DFT results

| compound | space group | system | theory | result |
|---|---|---|---|---|
| wurtzite GaN | P63mc | As on N's site next to O on N's site, charge +1, atom: As with 4 Ga at 2.25 to 2.27 Å, part of the defect | r2SCAN meta-GGA | net Bader charge on As in the ground state -0.94 e |
| zinc-blende AsGa | - | As-on-Ga antisite, in the q = +2 charge state | r2SCAN meta-GGA | QTAIM charge of a single As atom 0.0 Å away from the defect centre 0.07 e; average Bader charge of 4 As atoms 2.5 Å from the defect center -0.42 e; average Bader charge of 9 Ga atoms 4.0 Å from the defect center 0.66 e; average Bader charge of 3 Ga atoms 4.1 Å from the defect center 0.66 e |
| low quartz (O2Si) | - | As–C defect pair (As_Si–C_O), charge -1, atom: As with 1 C at 1.79 Å and 2 O at 1.85 to 1.89 Å, part of the defect | r2SCAN meta-GGA | net Bader charge on As in the ground state 1.33 e |
| SiC | P63mc | As on Si's site at the quadruple Shockley stacking fault (4,4) on (0001), 4H polytype, Zhdanov numbers counted towards the Si face, charge +1 | r2SCAN (VASP) | QTAIM charge of As in the site adjacent to the fault plane 1.3 e; d_min(As–C) at the site closest to the fault plane 1.928 Å; distance of the As atom from its nominal position when occupying the site nearest the fault plane 0.00 Å; Bader charge on As in the bulk-like region far from the fault 1.3 e; minimum As–C distance far from the fault plane 1.923 Å; distance of the As atom from its ideal site in the bulk-like region far from the fault 0.01 Å |
| AlN | P63mc | cleavage through a sheet of As on N sites in the (10-10) plane, wurtzite structure, 1.62 As per nm² or 1 per 4 primitive cells of the plane, neutral cell, cut between atomic planes 1.79 Å apart, with Al and N outermost on both sides, with As on the relaxed surface after cleaving | r2SCAN meta-GGA | net Bader charge of arsenic -2.03 e; shortest As-Al interatomic distance 2.317 Å; height h_As above the highest host surface atom 1.03 Å |